DFT results

1. zinc-blende silicon carbide, P at an interstitial site (P(i)): HSE06 distance from the P atom to its nearest neighbour, C (charge +2) 1.75 Å, distance from the P atom to its nearest neighbour, C (charge +1) 1.74 Å, distance from the P atom to its nearest neighbour, C (charge 0) 1.74 Å
2. silicon carbodiimide nitride in Aea2, No. 41, P substitutional on N (P(N)), Wyckoff 8b site, 1-fold coordinated by C, mean neighbour distance 1.21 Å: HSE06 (remark: this charge state isn't settled) distance from the P atom to its nearest neighbour, C (charge +2) 1.76 Å, displacement of the P atom from the lattice site (charge +2) 1.44 Å, distance from the P atom to its nearest neighbour, C (charge +1) 1.68 Å, displacement of the P atom from the lattice site (charge +1) 1.06 Å, distance from the P atom to its nearest neighbour, C (charge 0) 1.64 Å, displacement of the P atom from the lattice site (charge 0) 0.94 Å